{"formula": "triclinic TlC4O2F2", "sg": "P-1, triclinic", "case": "-0.75% axial strain in the [010] direction", "xc": "DFT-r2SCAN", "maximum first-shell bond length around thallium [angstrom]": 3.317, "mean strain normal to the load axis [%]": 0.259}
{"formula": "monoclinic TlKO", "sg": "C2/m, monoclinic", "case": "-3.6% axial strain in the [010] direction", "xc": "DFT-PBEsol", "maximum first-shell bond length around thallium [angstrom]": 2.396, "mean strain normal to the load axis [%]": 0.867}